Simulation summary

| formula | space group | system | functional | remark | relative energy vs. C2/m ordering [meV atom⁻¹] |
|---|---|---|---|---|---|
| triclinic MgY₂Zn₂Cd₂ | P-1 | P-1 ordering, 43% unlike pairs | WC | doubtful: it includes the strain energy of another functional's geometry | 18.33 |
| triclinic Ba₂Cu₂Cd₂Te₅ | P1 | P1 ordering, 59% unlike pairs | HSE06 | doubtful: it includes the strain energy of another functional's geometry | 24.76 |
| orthorhombic MnFeCo₃Ni₃ | Cccm | - | r²SCAN | doubtful: it includes the strain energy of another functional's geometry | 0.279 |
| triclinic Cd₅S₂Se₂Te | P1 | - | LDA | doubtful: it includes the strain energy of another functional's geometry | -0.265 |
| rhombohedral SnGe₃P₄ | R-3m | - | LDA | doubtful: it includes the strain energy of another functional's geometry | 5.058 |
| triclinic Ta₂SnS₆ | P1 | Cm site ordering | SG4 | doubtful: it includes the strain energy of another functional's geometry | 3.847 |
| CdClI | P2/m | - | PBEsol+D3 | - | 5.096 |
| monoclinic HfTiSe₄ | C2/c | - | PET-OMat-S (machine-learned potential) | doubtful: it includes the strain energy of another functional's geometry | -0.066 |
| FePt3Ni2 | P1 | Cm order | r2SCAN+rVV10 | doubtful: it includes the strain energy of another functional's geometry | -19.32 |
| triclinic W₂Rh₂CoAl₅ | P1 | P1 site ordering | r2SCAN+rVV10 | doubtful: it includes the strain energy of another functional's geometry | -1.071 |
| Sc2InGa2N5 | P1 | - | r²SCAN | doubtful: it includes the strain energy of another functional's geometry | 2.265 |
| Rb2BaZn2S4 | P1 | - | BLYP | doubtful: it includes the strain energy of another functional's geometry | 28.03 |
| PbHgTe2 | C2/m | R-3m order | MACE-MPA-0 (machine-learned potential) | - | -1.980 |
| triclinic Co₂PdSe₄ | P1 | P1 site ordering | LDA | doubtful: it includes the strain energy of another functional's geometry | 20.73 |
| triclinic Co₂Cu₂Ni | P1 | - | RPA@PBEsol | doubtful: it includes the strain energy of another functional's geometry | -3.473 |
| triclinic HfSnSe₄ | P-1 | P-1 ordering, 58% unlike pairs | r2SCAN+D3(BJ) | - | -10.33 |
| GaNbO4 | P1 | P1 order with 59% unlike pairs | MACE-MPA-0 (machine-learned potential) | - | 81.98 |
| V2MoSe6 | P1 | P1 order | r²SCAN | doubtful: it includes the strain energy of another functional's geometry | -0.985 |
| RuTeCl | P-1 | P-1 order with 54% unlike pairs | optB88-vdW | doubtful: it includes the strain energy of another functional's geometry | -34.70 |
| Sc2GeSe4 | P1 | P1 order with 61% unlike pairs | HSE06 | - | 9.934 |
| orthorhombic VMoB₃ | Cmcm | - | HSE06 | doubtful: it includes the strain energy of another functional's geometry | 39.79 |
| HfZr2CrC4 | P1 | P1 order | HSE06 | doubtful: it includes the strain energy of another functional's geometry | 28.59 |
| monoclinic TaNbCN | C2 | - | BLYP | doubtful: it includes the strain energy of another functional's geometry | 0.501 |
| triclinic Hf₂ZrSnS₈ | P1 | P1 site ordering | HSE06+D3(BJ) | doubtful: it includes the strain energy of another functional's geometry | 1.247 |
| monoclinic Pb₂STe | C2/m | - | PBEsol | - | -14.66 |
| monoclinic PbSnTe₂ | C2/m | - | B1WC | doubtful: it includes the strain energy of another functional's geometry | -0.165 |
| triclinic Y₂Ag₂MgGa₂ | P1 | Cm site ordering | PET-OMat-S (machine-learned potential) | - | 43.09 |
| orthorhombic SrCaSe₄ | Imma | - | HSE06 | doubtful: it includes the strain energy of another functional's geometry | -1.756 |
| Cu2ZnSnO4 | P-1 | P-1 order | r²SCAN | - | -2.095 |
| Hf4CN2 | P1 | - | HSE06 | doubtful: it includes the strain energy of another functional's geometry | -37.49 |
| WOBr2I2 | P1 | - | r2SCAN+rVV10 | - | 6.198 |
| triclinic Ba₂OHI | P1 | - | SOGGA11 | doubtful: it includes the strain energy of another functional's geometry | 17.54 |